Calculated properties

Crystal & Symmetry & Theory & Result \\
\hline
As$_2$Se$_6$SnTl$_2$ & P$\bar{3}$ & r²SCAN+rVV10 & total magnetic moment per atom 0.00 μB per atom \\
Ag$_2$GeHgSe$_4$ & I$\bar{4}$ & r²SCANh & total magnetic moment per atom 0.00 μB per atom \\
BIr$_6$Sc$_2$ (331) surface & Fm$\bar{3}$m & DFT (PBEsol) & electron work function 4.62 eV \\
B$_3$NbTa & Cmcm & DFT (r2SCAN) & modulus of elasticity in shear 228 GPa; Young's modulus (Y) 546 GPa \\
Cd$_3$S$_4$Zn & P$\bar{4}$3m & DD-r²SCANH with spin-orbit coupling & calculated energy gap 2.81 eV \\
F$_{11}$Mn$_5$O & P1 & r²SCAN+U & calculated energy gap 0.47 eV \\
Mo$_2$Sc$_5$ & I4/mmm & DFT (r2SCAN) & average volume per atom 21.9 Å3/atom \\
DyTiFe$_5$Co$_6$ & Imm2, No. 44 & DFT (r2SCAN) & modulus of elasticity in shear 64 GPa; Young's modulus (Y) 170 GPa \\